Calculated properties

Task: estimate the MACE-MPA-0 (machine-learned potential) result for Ti2PbN [R-3m, no. 166].
Answer: volume 15.4 Å³ per atom

Q: What does DFT (r2SCAN) give for a neutral interstitial carbon atom (C_i) in RhZn7 [Fm-3m, no. 225] (32-atom cell)?
A: The density of states within about 0.4 eV of the Fermi level is 0.282 states/eV per atom.

Task: estimate the DD-RSH-CAM result for a neutral O vacancy (site 1 of 3) in Hf3ZrO8 [C2/m] (36-atom cell).
Answer: calculated widest gap near the Fermi level 3.605 eV and calculated gap between filled and empty levels 2.789 eV

Task: estimate the OFR2 result for ruthenium on the palladium site (Ru_Pd) in B20 PdAl (1 in 16).
Answer: density of states within about 0.4 eV of the Fermi level 0.345 states/eV per atom

Q: What does DFT (r2SCAN) give for Cs2LiMnH6 [P-3m1, no. 164]?
A: The formation energy is -0.30 eV per atom.

Task: estimate the hybrid DFT (HSE06) result for calcium on the hafnium site (Ca_Hf) (14-fold site) in Hf3AlN [Cmcm, no. 63] (16.7% Ca).
Answer: density of states within about 0.4 eV of the Fermi level 0.392 states/eV per atom

Q: What does DFT-PBEsol give for V4Cr2Mn3(0001) surface [P-3m1, no. 164] (14.9 Å film)?
A: The surface energy is 3.84 J/m².

Q: What does DFT (LDA) give for a neutral antimony-site vacancy (V_Sb) in CsKCd2Sb2 [P-3m1, no. 164] (24-atom cell, from the pure elements) (remark: doubtful: it includes the strain energy of another functional's geometry)?
A: The formation energy is 2.27 eV.

Task: estimate the DFT (r2SCAN) result for Ir4Ni5(110) surface [I4/mmm, no. 139] (11.0 Å film).
Answer: work function 5.23 eV

Q: What does DFT-PBEsol give for Fe7Co5PdNi [P4mm, no. 99]?
A: The bulk modulus is 211 GPa.

Task: estimate the DFT (r2SCAN) result for a neutral plutonium-site vacancy (V_Pu) in plutonium disilicide (PuSi2) [P6/mmm, no. 191] (36-atom cell, Pu-rich) (remark: not the ground state; doubtful: it includes the strain energy of another functional's geometry).
Answer: formation energy 2.97 eV

Q: What does DFT-PBEsol give for SmSF(100) surface [P4/nmm, no. 129] (9.6 Å film)?
A: The work function is 5.55 eV.